Computed values

Q: What does rev-vdW-DF2 give for an ordered monolayer of the phosphonic acid C11H26NO3P (R-PO(OH)2 → RPO3H* + H*, R = 11-aminoundecyl, H* on a surface anion) on bare anatase TiO2(101) (2.58 molecules per nm², 1 per cell) (remark: this kind of calculation missed its lab check; such tilts were far too large)?
A: The chain tilt angle from the surface normal is 64 degrees.